Simulation summary

r²SCAN+rVV10 run on I4/mmm SrGa4(103) on Pmc21 AlInN2(110) [wurtzite (10-10)] finished: shortest distance across = 1.97 Å, interface dipole = 0.150 eV
r²SCAN+rVV10 run on tetragonal PdHg(101)/rhombohedral ZnSnF6(11-20) interface finished: shortest distance across = 2.44 Å, interface dipole = -1.01 eV
r²SCAN+rVV10 run on P213 CoSi(100) on R-3m RbLaS2(10-14) finished: shortest distance across = 2.31 Å, interface dipole = 1.41 eV
r²SCAN+rVV10 run on orthorhombic CuTe(001)/matlockite-type PbBrF(001) interface finished: shortest distance across = 3.83 Å, interface dipole = -0.269 eV
r²SCAN+rVV10 run on tetragonal Sn(100)/hexagonal K3As(0001) interface finished: shortest distance across = 2.84 Å, interface dipole = 3.09 eV
r²SCAN+rVV10 run on hexagonal WN(10-10)/orthorhombic AlO2H(100) interface finished: shortest distance across = 2.12 Å, interface dipole = 1.92 eV
r²SCAN+rVV10 run on hexagonal Hf(10-11)/cubic SrZrO3(110) interface finished: shortest distance across = 2.05 Å, interface dipole = 1.41 eV
r²SCAN+rVV10 run on P63/mmc V2AlC(0001) on P63/mmc MoTe2(0001) finished: shortest distance across = 2.61 Å, interface dipole = 0.502 eV